LaIrIn2 [Cmcm], dilute Sr solute / DFT-r2SCAN (remark: it replaces La; with a chemical potential of -1.57 eV for the replaced atom) / solution energy E_sol (elemental solute reference): -0.95 eV
HgCd2O3 [R-3m], point defect O(i) / r2SCAN with HSE06 band edges (remark: further charges may be stable) / number of unpaired electrons in the +1 charge state: 1 / number of unpaired electrons in the 0 charge state: 0.00
Ba2YAlSe5 [P-1], Se vacancy, site 2i at 0.01 0.76 0.51 / DFT-HSE06 (remark: further charges may be stable) / (2+/0) level relative to the valence band maximum: 1.47 eV / (2+/0) level's depth below the conduction band minimum: 1.06 eV
Sr2FeTaO6(010) [P21/c], 2 O termination above Sr2FeTaO2 / r2SCAN+U / site-projected magnetic moment of the outermost Fe atoms: 3.66 μB
BiMgO3(010) [P21/c], O termination above 2 O / DFT-r2SCAN / theoretical E_gap at the surface: 1.45 eV
Rb2Pt3S4 [Fmmm], point defect P(S), in the growth regime where the defect forms most readily / r2SCAN+rVV10 with HSE06 band edges / charge-state +1 formation energy (EF at the VB maximum): 0.93 eV / charge-state 0 formation energy (EF at the VB maximum): 1.34 eV / charge-state -1 formation energy (EF at the VB maximum): 2.25 eV
CaMg2N2 [P-3m1], Ca vacancy, in the growth that favours it most / r2SCAN with HSE06 band edges (remark: further charges may be stable) / formation energy for EF in the middle of the band gap: 2.74 eV
CrTe3 (chromium tritelluride) [P21/c] / r2SCAN+rVV10 / volume: 29.2 Å3/atom
Pd5Ge(110) [C2/m], Pd termination above Pd and Ge / DFT-r2SCAN / change in distance of the outermost Pd atoms from the slab midplane on relaxation: -0.17 angstrom
Cs2RbInP2 [Ibam], point defect O(P), in the growth regime where the defect forms most readily / r2SCAN+rVV10 with HSE06 band edges (remark: further charges may be stable) / formation energy for EF in the middle of the band gap: 1.56 eV
Bi3ScS6 [R-3] / r2SCAN+rVV10 / volume: 26.0 Å3/atom
BaUO4 (barium uranate) [Pbcm], (010)-oriented surface, a half-occupied layer of O termination above Ba / DFT-r2SCAN / change in distance of the outermost O atoms from the slab midplane on relaxation: -0.37 angstrom
zinc-blende ZnTe, neutral point defect V(Te), Te-rich conditions / r2SCAN+rVV10 / formation enthalpy: 3.56 eV
G-La2Si2O7 [P21/c], (10-2) surface, ending in La over 2 O, from the bulk band edges / DFT-r2SCAN / electron affinity χ: -0.38 eV
AlSiSe3 [P-31m], point defect As(Se), in the growth regime where the defect forms most readily / r2SCAN+rVV10 with HSE06 band edges / formation energy for EF in the middle of the band gap: 1.25 eV
CsDyZnSe3 [Cmcm], (010) surface, ending in Cs over 2 Se, from the bulk band edges / r2SCAN+rVV10 (remark: 4f levels left out) / valence band maximum below the vacuum level: 3.07 eV